formula; space group; functional; remark; energy of mixing from CsCl and CsBr in the Pm-3m structure [meV/atom]
Cs2BrCl; P4/mmm; PBE; doubtful: it includes the strain energy of another functional's geometry; 6.568